According to MS-B86bl, ordered Ga0.75Al0.25N in P-43m, cubic (+0.8% (001) biaxial strain) has an energy relative to the unstrained cell of 0.802 meV/atom and a mean in-plane stress, positive in tension of 1.759 GPa. At the PET-OMAD-S (machine-learned potential) level, ferroselite (FeSe2) (+1% (010) biaxial strain) shows an energy relative to the unstrained cell of 2.933 meV/atom and a mean in-plane stress, positive in tension of 2.902 GPa. According to PBEsol, Rb2PdHg2Cl8 in C2/m, monoclinic (strained +1.5% in shear between [010] and [001]) has an energy relative to the unstrained cell of -0.015 meV/atom and a shear stress of 0.025 GPa. According to Stillinger-Weber (force field), hexagonal ZnS (strained +2.25% in shear between [1-100] and [0001]) has an energy relative to the unstrained cell of 0.646 meV/atom and a shear stress of 0.473 GPa. At the PET-OMAD-S (machine-learned potential) level, ordered PbS0.5Se0.5 in C2/m, monoclinic (-1% (001) biaxial strain) shows an energy relative to the unstrained cell of 1.289 meV/atom and a mean in-plane stress, positive in tension of -0.766 GPa. According to PET-MAD-S 1.6 (machine-learned potential), TiPd2 in I4/mmm, tetragonal (under uniaxial strain of -3% in the [001] direction) has an energy relative to the unstrained cell of 6.920 meV/atom and a uniaxial stress, positive in tension of -5.027 GPa. According to PBEsol, KAuC2 in P42/mmc, tetragonal (+2.4% (001) biaxial strain) has an energy relative to the unstrained cell of 18.94 meV/atom and a mean in-plane stress, positive in tension of 4.926 GPa. At the PBEsol level, B2 FeSi (+2% (110) biaxial strain) shows an energy relative to the unstrained cell of 10.33 meV/atom and a mean in-plane stress, positive in tension of 7.889 GPa. According to r2SCAN, 2H-YCuO2 in P63/mmc (+0.8% biaxial strain in the (10-10) plane) has an energy relative to the unstrained cell of 1.448 meV/atom and a mean in-plane stress, positive in tension of 2.071 GPa. According to CHGNet 0.3.0 (machine-learned potential), D022 VNi3 (+1.6% [001] uniaxial strain, lateral dimensions fixed) has an energy relative to the unstrained cell of 1.883 meV/atom and a uniaxial stress, positive in tension of 3.291 GPa. According to MACE-MPA-0 (machine-learned potential), CaF2-type NiSi2 (+0.75% (110) biaxial strain) has an energy relative to the unstrained cell of 1.010 meV/atom and a mean in-plane stress, positive in tension of 1.575 GPa. At the r2SCAN level, ordered GeS0.5Te0.5 in Cm, monoclinic (+1% (001) biaxial strain) (remark: doubtful: it relaxed to a cell whose proportions differ from the given one's by over 8%) shows an energy relative to the unstrained cell of 0.761 meV/atom and a mean in-plane stress, positive in tension of 0.475 GPa.